{"formula": "AgMgSr(100)", "sg": "P4/nmm", "case": "6.8 Å film", "xc": "HSE06 hybrid DFT", "remark": "doubtful: it includes the strain energy of another functional's geometry", "specific surface energy [J/m^2]": 0.61}
{"formula": "AuPd8Sn2", "sg": "Immm", "xc": "MVS", "theoretical VBM–CBM gap [eV]": 0.00}
{"formula": "CaO4Ti2", "sg": "Cmcm", "case": "Ni substitutional on Ti, 1 in 12", "xc": "r2SCAN+rVV10", "electronic density of states near the Fermi level (within about 0.4 eV) [states/eV per atom]": 0.340, "spin polarization ratio near the Fermi energy [%]": 3.87, "cell spin magnetic moment [μ_B]": 1.941, "maximum local spin moment [μ_B]": 1.647}
{"formula": "CoNi4Rh4", "sg": "I4/mmm", "xc": "DFT-LDA", "magnetization M [μB per atom]": 0.52}
{"formula": "IrPd5(11-20)", "sg": "P-6m2", "case": "5.5 Å film", "xc": "DFT-LDA", "electronic density of states near the Fermi level (within about 0.2 eV) [states/eV per atom]": 1.994}
{"formula": "MoRu3V2(110)", "sg": "P4/mmm", "case": "8.2 Å film", "xc": "HISS", "work function Φ [eV]": 4.68}
{"formula": "Po2SeTl6(100)", "sg": "C2/m", "case": "8.9 Å film", "xc": "HSE12s", "theoretical VBM–CBM gap [eV]": 0.00}
{"formula": "Bi2S2Se", "sg": "R-3m", "xc": "rVV10", "direction-averaged hole mass m_h (harmonic mean) [m₀]": 0.387, "polycrystalline shear modulus in the Voigt-Reuss-Hill approximation [GPa]": 21.75, "Hill Young's modulus E_H [GPa]": 54.81, "stiffness matrix element C11 [GPa]": 86.30, "stiffness matrix element C12 [GPa]": 27.43}
{"formula": "AuBaIn2Si", "sg": "I4mm", "case": "neutral Si vacancy, 25-atom cell, from the pure elements", "xc": "GGA-PBEsol", "remark": "doubtful", "E_f [eV]": 1.26}
{"formula": "Pb3SeTe2(010)", "sg": "C2/c", "case": "20.2 Å film", "xc": "HSE06 hybrid DFT", "EA [eV]": 3.94}
{"formula": "TaTe2", "case": "vanadium substitutional on Ta in a sheet, 1 in 12", "xc": "PET-OMat-S (machine-learned potential)", "energy of substitution [eV]": -0.03}
{"formula": "Zr4Zn3Al", "sg": "P4/mmm", "xc": "SevenNet-l3i5 (machine-learned potential)", "bulk modulus B [GPa]": 105}
{"formula": "Cu3NiPt(110)", "sg": "Imm2", "case": "6.3 Å film", "xc": "r2SCAN meta-GGA", "mean nearest-neighbour (NN) spacing [Å]": 2.497, "vertical distance between the film's topmost and bottommost nuclei [Å]": 4.344, "minimum interatomic distance [Å]": 2.459}
{"formula": "delafossite CuO2Sc", "sg": "R-3m", "case": "Bi substitutional on Cu, 1 in 7", "xc": "BEEF-vdW", "remark": "doubtful: differences from other cells or methods may come from unequal k-meshes, smearings or other settings", "maximum local spin moment [μ_B]": 0.477}
{"formula": "In2PAs", "sg": "Pca21", "case": "neutral In vacancy (next to 3 As and 1 P), 32-atom cell, from the pure elements", "xc": "GGA-PBEsol", "E_f [eV]": 2.31}
{"formula": "Cu6Pd", "sg": "R-3m", "xc": "r2SCAN meta-GGA", "electronic density of states near the Fermi level (within about 0.4 eV) [states/eV per atom]": 0.289}
{"formula": "Al4TaTi(010)", "sg": "Cmcm", "case": "6.1 Å film", "xc": "GGA-PBEsol", "electronic density of states near the Fermi level (within about 0.2 eV) [states/eV per atom]": 0.529}
{"formula": "Co4Ni3Ru(110)", "sg": "Pmm2", "case": "8.1 Å film", "xc": "GGA-PBEsol", "magnetization M [μB per atom]": 1.01}
{"formula": "GaPtSc", "sg": "P-6m2", "case": "Nb substitutional on Sc, 1 in 12", "xc": "r2SCAN+SOC", "remark": "doubtful: the cells may differ in a second way, such as a distortion that only some of them made, so their differences needn't come from the stated change", "electronic density of states near the Fermi level (within about 0.4 eV) [states/eV per atom]": 0.504}
{"formula": "IrRh3", "sg": "I4/mmm", "case": "Mn substitutional on Rh (site 1 of 2), 1 in 24", "xc": "r2SCAN meta-GGA", "cell parameter a [Å]": 3.807, "unit-cell parameter c [Å]": 7.628, "mean dopant–neighbour distance over the 12 closest atoms [Å]": 2.696, "per-atom volume change ΔV/V_0 [%]": -0.004}
{"formula": "CuF6NaTi", "sg": "P312", "xc": "GGA-PBEsol", "bulk modulus B [GPa]": 68}
{"formula": "Mg6CdZnO8", "sg": "Cmmm", "case": "Sb substituting for Mg (site 2 of 2), 1 in 12", "xc": "r2SCAN meta-GGA", "cell parameter a [Å]": 6.185, "b lattice parameter [Å]": 17.74, "unit-cell parameter c [Å]": 3.076, "mean dopant–neighbour distance over the 6 closest atoms [Å]": 2.267, "per-atom volume change ΔV/V_0 [%]": 6.307}
{"formula": "Ge2Mg2Se3Te", "sg": "Cm", "xc": "GGA-PBEsol", "average volume per atom [Å³ per atom]": 22.2}
{"formula": "Co3Ga2V(110)", "sg": "P4/mmm", "case": "7.6 Å film", "xc": "HSE06 hybrid DFT", "theoretical VBM–CBM gap [eV]": 0.00}